First-principles data

| Compound | Symmetry | Theory | Remark | Formation energy per atom [eV per atom] | experiment |
|---|---|---|---|---|---|
| delta′-NbN | - | DFT (LDA) | - | -1.44 | NbN (hexagonal): formation enthalpy -56.8 kcal/mol |
| Sn2Mn3V3 | P-6m2 | PET-OMat-S (machine-learned potential) | - | -0.01 | - |
| Sn9Si | R3m | PET-OMAD-S (machine-learned potential) | - | 0.05 | - |
| Pb6C5Ge | P3m1 | DFT (LDA) | - | 1.30 | - |
| CaHgOSe | P3m1 | DFT-PBEsol | - | -1.37 | - |
| SnSi13 | R3 | PET-OMAD-S (machine-learned potential) | - | 0.03 | - |
| Mg2MnRhNi4C2 | I4/mmm | PET-OMat-S (machine-learned potential) | not the ground state | -0.17 | - |
| ZrTiSi2 | Pmmn | SCAN | doubtful: it includes the strain energy of another functional's geometry | -0.56 | - |
| PtCoB | Fmmm | DFT-PBE | doubtful: it includes the strain energy of another functional's geometry | 0.01 | - |
| Sn2Pt | P31m | DFT (r2SCAN) | doubtful: it includes the strain energy of another functional's geometry | -0.30 | - |
| HgCsAs3O6 | R3 | MACE-MPA-0 (machine-learned potential) | - | -1.27 | - |
| NiDy3Si2 | Pnma | DFT-PBE | - | -0.74 | - |
| BiInScLaO6 | Pm | optB86b-vdW | doubtful: it includes the strain energy of another functional's geometry | -2.52 | - |
| Mo3WSe2Te6 | Pm | r2SCAN+rVV10 | doubtful: it includes the strain energy of another functional's geometry | -0.35 | - |
| SnSi2GeO8 | P2 | DFT-PBEsol | - | -2.19 | - |
| Ta2Nb2VN5 | C2/m | DFT-PBE | - | -1.14 | - |